1. Ti3Fe2Al (#123): HSE06 computed band gap 0.00 eV